Computed values

## V_S–NH complex near the a-HfO2/monolayer WS2 interface, within 1L WS2, 1.5 Å away from interface no. 1
TASK results
remark: one site in one model; shallow levels aren't counted; the passivant doesn't stay bonded at the defect; includes a wider rearrangement of the stack
stable charge with the Fermi level at the VBM of monolayer WS2: 1 e
stable charge with the Fermi level at the CBM of monolayer WS2: 0.00 e